Computed values

At the r²SCAN+rVV10 level, SrMgZnTe in F-43m (remark: the magnetic order is undecided) shows a magnetic moment of 0.13 Bohr magnetons per atom.
According to r2SCAN meta-GGA, Mg3Nb6O11 in P-3m1 has a magnetic moment of 0.00 Bohr magnetons per atom.